Calculated properties

amorphous In-Ga mixed oxide with a molar In-to-Ga ratio of 3:1, H atom (of a hydroxyl; nearest O at 0.991 and 1.64 Å; its O has Ga at 1.88 Å (which has 5 O), In at 2.16 Å (6 O), In at 2.63 Å (6 O)) at interstitial H (charge -1; as a hydroxyl; nearest metals Ga at 2.3 Å, Ga at 2.4 Å, In at 2.8 Å, In at 3.0 Å and In at 3.1 Å) by LAK on r²SCAN geometries (remark: such values missed their lab check, which had only other elements; a learned potential made the glass; it may ionize in a larger cell; metals trap two of the electrons, and in HSE06 such forms are almost never as stable as charge +1) -> quadrupole coupling C_Q of ²H 0.206 MHz, field-gradient asymmetry η 0.10
alpha-quartz SiO₂, complex formed by Zr incorporated on the Si sublattice and Zr incorporated on the Si sublattice (Zr_Si–Zr_Si), μ_tot(q = +1) = 1 μB, μ_tot(q = 0) = 0 μB by HISS + one-dimensional multiphonon theory with HSE06 coupling (remark: it has rearranged away from the named sites; the pair isn't bound at some charges; one vibration describes it poorly; other routes probably dominate; such values missed their lab check badly, and real capture can be far faster) -> direct multiphonon capture cross-section at 300 K (hole capture at charge 0) 7.1e-17 cm²
transition state of the gas-phase ligand exchange Ru(acac)2(CO)2 + Al(CH3)2Cl → Ru(acac)Cl(CO)2 + Al(acac)(CH3)2, singlet path, step 1 of 2; acac: acetylacetonate by ωB97X-V -> magnitude of the imaginary frequency 83 cm-1, total Hirshfeld charge on the first reactant's atoms 0.30 e
rutile GeO2 in P42/mnm, W on Ge's site, charge +1, spin 1/2, about D2h symmetry, nucleus: O with 3 Ge at 1.87 to 1.92 Å, 3.46 Å from the atom with the most spin, mean of 4 alike by r²SCAN on HSE06 geometries -> quadrupole coupling eQVzz/h of ¹⁷O 7.95 MHz, net spin on the atom (in its Voronoi cell) 0.006 electrons
zinc-blende CdS in F-43m, interstitial Fe by r²SCAN with HSE06 band edges (remark: a lower state may be missing; less sure for a partly filled d or f shell) -> transition level above valence band (+2/+1) 1.49 eV, transition level below conduction band (+2/+1) 0.61 eV
a-In–Ga–Zn–O with cation ratio In:Ga:Zn = 1:4:1, Ga atom (bonded to 5 O; 3.86 Å from the defect) at an O vacancy holding one H (charge +1; as H on metal; the missing O was bonded to 1 In and 3 Ga; nearest metals Ga at 1.9 Å, Ga at 2.1 Å, Ga at 2.5 Å, In at 2.5 Å and Ga at 3.2 Å) by r2SCAN (remark: not checked against measurements; a learned potential made the glass; without the cell's charged background, about 0.2 eV higher per unit of positive charge; with the core hole its sign may differ) -> initial-state Ga 1s binding-energy shift (relative to its element's mean in the defect-free film) -0.02 eV, initial-state Ga 1s binding-energy shift (relative to the same atom without the defect) 0.09 eV
CH₃OH on rhodium(111) with a Me-amd precoverage of 2.5 per nm², 1.57 nm² cell, Me-amd: N,N'-dimethylacetamidinate by RPBE//rev-vdW-DF2 (remark: the same calculation in rev-vdW-DF2 missed its lab check on clean surfaces) -> adsorption energy (negative if bound) -0.04 eV
amorphous In-Ga-Zn oxide (In:Ga:Zn = 1:1:2), O atom (bonded to 1 In, 1 Ga and 1 Zn; 3.44 Å from the defect) at an O vacancy (charge +2; the missing O was bonded to 1 Ga and 2 Zn; nearest metals Zn at 2.4 Å, Zn at 2.5 Å, Ga at 3.0 Å, Zn at 3.1 Å and Ga at 3.3 Å) by r2SCAN (remark: not checked against measurements; a learned potential made the glass; without the cell's charged background, about 0.2 eV higher per unit of positive charge; with the core hole its sign may differ) -> initial-state O 1s binding-energy shift (relative to its element's mean in the defect-free film) 0.28 eV, initial-state O 1s binding-energy shift (relative to the same atom without the defect) 0.33 eV
Ge, complex formed by a monovacancy and a monovacancy (v_Ge–v_Ge), lowest formation energy configuration for each q by HSEsol (remark: the spin is unsure) -> lowest principal value of the elastic dipole (positive if it expands the crystal) (charge -2, Fermi level at the valence band top) -18.1 eV, middle principal value of the elastic dipole (positive if it expands the crystal) (charge -2, Fermi level at the valence band top) -18.1 eV, highest principal value of the elastic dipole (positive if it expands the crystal) (charge -2, Fermi level at the valence band top) -10.6 eV
slab model of the antipolar orthorhombic Pbca HfO₂ (100) surface (free-standing, 6 cation layers), indexed with a = 10.0 Å, b = 5.2 Å, c = 5.0 Å, clean slab biaxially strained by -3% by r²SCAN+rVV10 (remark: the same calculation in HSE06 missed its lab check; it may have no barrier to the lower form; only metastable; the k-mesh can miss a band edge) -> ionisation energy (from the bulk band edge, face with the higher vacuum level) 8.33 eV, ionisation energy (from the bulk band edge, face with the lower vacuum level) 8.28 eV
unsupported 6-cation-layer Hf₀.₅Zr₀.₅O₂ (100) slab cleaved from the centrosymmetric orthorhombic Pbcn phase, indexed with a = 4.9 Å, b = 5.7 Å, c = 5.2 Å, alternating Hf/Zr planes, -3% in-plane biaxial strain, unpassivated by HSE06 on r²SCAN+rVV10 geometries (remark: not checked against measurements; it may have no barrier to the lower form; only metastable; the k-mesh can miss a band edge) -> ionisation energy (face with the higher vacuum level) 7.88 eV, ionisation energy (face with the lower vacuum level) 7.62 eV, electron affinity (face with the higher vacuum level) 3.17 eV, electron affinity (face with the lower vacuum level) 2.91 eV
normal In-O bond in the near-interface region of Al₂O₃ on cation-terminated In₀.₅Ga₀.₅As(001), 0.5 Å into the amorphous Al2O3 from interface 1, the upper cation-terminated (001) face of In0.5Ga0.5As against Al2O3, total charge 0, reaction: In-O + H2O → In-OH + H-O by HISS (remark: one path at one site in one model; not checked against measurements) -> forward barrier 0.47 eV
orthorhombic Hf₀.₅Zr₀.₅O₂ sandwiched between two TiN(111) electrodes, added Si atom (bonded to 1 O at 1.76 Å, 2 Ti at 2.57 to 2.59 Å and 1 Zr at 2.81 Å; 2.1 Å into the orthorhombic Hf0.5Zr0.5O2 from the electrode's outer plane that the polarization points towards) at Si on Zr's site (2.1 Å into the orthorhombic Hf0.5Zr0.5O2 from the electrode's outer plane that the polarization points towards) in a stack by r2SCAN (remark: one small model of the interface; includes a wider rearrangement of the stack; atoms move off their sites; the stack's own moments are left out) -> Bader charge of Si (ground state) -0.46 e, gain of electrons on the atom with a core hole (in the bands within about 1 eV of the Fermi level) 0.08
β-Si₃N₄(0001) substrate with reactive-site densities of 6.0 NH₂/nm² and 6.0 NH/nm², reaction N-H* + Cu(acac)2 → N-Cu(acac)* + Hacac (first ligand exchange), 1.50 nm² supercell by r²SCAN+rVV10 (remark: this method missed its lab check on barriers; a higher saddle may lie on the way; the saddle covers only a later part of the step; the saddle covers only part of the step) -> reverse barrier (from the adsorbed products) 0.01 eV
gaseous BMe2(OtBu), name: (tert-butoxy)dimethylborane by G0W0@ωB97X-D3(BJ)//ωB97X-D3(BJ) (remark: not checked against measurements) -> binding energy of occupied level 13 (counted from the highest, with levels of like energy grouped) 21.9 eV, binding energy of occupied level 14 (counted from the highest, with levels of like energy grouped) 22.7 eV, binding energy of occupied level 15 (counted from the highest, with levels of like energy grouped) 25.3 eV, binding energy of occupied level 16 (counted from the highest, with levels of like energy grouped) 31.2 eV
gas-phase reaction BMe2(SiH3) → BMe(SiH3) + Me by a collision-limit estimate on ωB97M(2)//PBE0-D3(BJ) (remark: not checked against measurements) -> log10 of an upper bound on the high-pressure rate constant in s⁻¹ (200 °C) -28.1, log10 of an upper bound on the high-pressure rate constant in s⁻¹ (300 °C) -19.9, log10 of an upper bound on the high-pressure rate constant in s⁻¹ (400 °C) -14.2
amorphous In-Zn mixed oxide with a molar In-to-Zn ratio of 1:3, O atom (of a hydroxyl; neighbours Zn at 1.91 Å (which has 4 O), In at 2.16 Å (5 O), In at 2.17 Å (6 O); H at 1.073 Å; 1.07 Å from the defect) at interstitial H (charge +1; as a hydroxyl; nearest metals Zn at 2.4 Å, Zn at 2.5 Å, In at 2.6 Å, In at 2.7 Å and In at 2.7 Å) by HSE06 ΔSCF on r²SCAN geometries (remark: a learned potential made the glass; without the cell's charged background, about 0.2 eV higher per unit of positive charge) -> core-level O 1s binding-energy shift (relative to its element's mean in the defect-free film) 1.02 eV
amorphous HfF₄, ligand transfer F* + SiCl3(CH3) → Cl* + SiFCl2(CH3), which hands Cl to a top Hf atom (originally bonded to 6 F), 1.39 nm² supercell by ωB97M-V//r²SCAN+rVV10 (remark: not checked against measurements; one site of one small amorphous model) -> adsorption energy before reaction (negative if bound) -0.63 eV, reaction energy (from the separated reactants to the separated products) -0.33 eV, reaction energy (from the separated reactants to the adsorbed products, before desorption) -0.95 eV, desorption energy of the gaseous product 0.62 eV
chlorinated α-Al2O3(0001), with 5.1 terminal Cl and 5.1 bridging OH per nm², reaction O-H* + Hf(NEtMe)4 → O-Hf(NEtMe)3* + HNEtMe (first ligand exchange), 1.37 nm² cell by r²SCAN+rVV10 (remark: other bonds change too) -> zero-point correction to the activation barrier (from an intermediate) -0.03 eV, zero-point correction to the transition-state energy (relative to the separated reactants) -0.04 eV, zero-point correction to the reaction energy (from the separated reactants to the separated products) 0.03 eV
an N vacancy with added 2 H near the interface of Si3N4 on Si(001), 3.7 Å into the amorphous Si3N4 from interface 1 by HSE06 (remark: one site in one model; not checked against measurements) -> binding energy (positive if bound) relative to 2 free H atoms (charge 0 before and after) 4.06 eV
reaction Zr(cyclo[CCHCHCHCH])(Cp)* → Zr(Cp)* + cyclo[CCHCHCHCH]* on Al-terminated D023-ZrAl3(110) by harmonic transition-state theory on r²SCAN+rVV10//rev-vdW-DF2 (remark: the same calculation in rev-vdW-DF2 missed its lab check on barriers) -> log10 of the backward rate constant in s⁻¹ (300 °C, per site at unit coverages) 6.2
Ge-for-W substitution in amorphous Ta₄₀W₃₅Si₂₅, averaged over sites by r2SCAN (remark: a learned potential made the glass) -> Bader charge of Ge -0.68 e, Bader volume of Ge 16.5 Å³, magnetic moment of Ge 0 μB, distance from Ge to its nearest atom 2.50 Å
CH₂CHCO_ads on nickel (111) by rev-vdW-DF2 (remark: this method missed its lab check) -> formation energy (against CH4(g), H2O(g) and H2(g)) 3.26 eV
BaF₂ (111) surface, reaction Ba(HCOO)* + F* → Ba vacancy + BaF(HCOO)(g) at a top Ba atom (originally bonded to 7 F), 1.48 nm² supercell by ωB97M-V//r²SCAN+rVV10 (remark: not checked against measurements) -> desorption energy of the etch product 5.71 eV
homogeneous gas-phase addition reaction MoO₂(acac)2 + SiH₄ → Mo(SiH₃O)(acac)2(OH), acac: acetylacetonate by transition-state theory with Eckart tunneling on r²SCAN-D4//ωB97X-D3(BJ) (ωB97X-V for some structures) (remark: not checked against measurements; needs a change of spin, so may be far slower; may be far slower at low pressure; a path in another spin may be far faster) -> log10 of the rate constant in cm³ molecule⁻¹ s⁻¹ (100 °C, singlet path, high-pressure limit) -28.3, log10 of the rate constant in cm³ molecule⁻¹ s⁻¹ (200 °C, singlet path, high-pressure limit) -25.4, log10 of the rate constant in cm³ molecule⁻¹ s⁻¹ (300 °C, singlet path, high-pressure limit) -23.4, log10 of the rate constant in cm³ molecule⁻¹ s⁻¹ (400 °C, singlet path, high-pressure limit) -21.9
bare Si₀.₅Ge₀.₅(100) with buckled dimers (p(2×2)), etch step CH2F2(g) → CH2F (on 1 Ge) + F (on 1 Si) (CH2F2 breaking its C-F bond), cell area 1.22 nm² by transition-state theory on RPBE//r²SCAN+rVV10 (remark: not checked against measurements; one random arrangement of the alloy) -> log10 of the rate of crossing the barrier in s⁻¹ (from the gas at 1 Torr, per free site, 25 °C) -10.6, log10 of the rate of crossing the barrier in s⁻¹ (from the gas at 1 Torr, per free site, 250 °C) -5.4, log10 of the rate of crossing the barrier in s⁻¹ (from the gas at 1 Torr, per free site, 600 °C) -2.3
one Cs atom on free-standing monolayer 1H-MoTe2 with O in place of one Te of the upper face by r²SCAN+rVV10 (remark: not checked against measurements) -> barrier to pass through the sheet from where it lands (from above) 7.10 eV, barrier to pass through the sheet from where it lands (from below) 6.40 eV
GaAs, Sn incorporated on the As sublattice (Sn_As), charge 0, spin 1/2, about C1 symmetry, nucleus: As with 4 Ga at 2.45 to 2.48 Å, 3.98 Å from the atom with the most spin by r²SCAN on HSE06 geometries (remark: probably depends on the cell's size; sensitive to the k-mesh) -> net spin on the atom (in its Voronoi cell) 0.049 electrons
one Pb interstitial in carbon-doped oxide (SiCOH) with one in four bridges being CH₂, in the +1 charge state, mean over the most stable site of each cell by r2SCAN (remark: the glass is a bond-switching model) -> Bader charge of Pb 0.86 e, net spin moment 1 μB
regular O atom near the interface of amorphous SiO2 on rutile SnO2(101), 0.3 Å into the rutile SnO2 from interface 1, total charge +1, reaction: O-H → H on another O, sought towards the channel's middle by r²SCAN + transition-state theory with a kT/h prefactor (remark: one path at one site in one model; the reactants have a lower arrangement; not checked against measurements) -> log10 of the zero-point-corrected forward rate per second (at 125 °C) 10.6, log10 of the zero-point-corrected forward rate per second (at 400 °C) 11.8
H interstitial in 2:2:1 (In:Ga:Zn) amorphous In-Ga-Zn oxide, averaged over samples, Fermi level at E_C, chemical potential from ½H₂ by r2SCAN (remark: a learned potential made the glass; the activation energy is too high, to judge by measurements) -> lowest formation energy plus long-range migration barrier (charge +1) 0.01 eV
adsorbed AlI₃ on an Al₃Sc(111) surface terminated by aluminum and scandium and already carrying 2.5 acetylacetonate ligands per square nanometer, 2.03 nm² cell, acac: acetylacetonate by optB88-vdW//rev-vdW-DF2 (remark: the same calculation in rev-vdW-DF2 missed its lab check on clean surfaces; the layer rearranges into a higher form than its reference, and a lower one may exist; an adsorbed state may be short-lived) -> adsorption energy (negative if bound) -1.64 eV